rhombohedral Nb2Fe3Co (#166), substitutional Ga on the Co site, 1 out of 4
functional: DFT (r2SCAN)
lattice constant a: 4.877 Å
lattice constant c: 11.95 Å
mean distance from the doped site to its 6 nearest neighbours: 2.487 Å
change in volume per atom: 0.289 %